- RuNiSi2 (Pmn21): PBEsol E_f -0.6 eV/atom